B diffusion along the (10$\bar{1}$2)[1$\bar{2}$10] symmetric tilt grain boundary in hcp Ru by RPBE (remark: the same calculation in r2SCAN missed its lab check) => segregation energy relative to the most stable site in bulk Ru (negative = favourable) -0.86 eV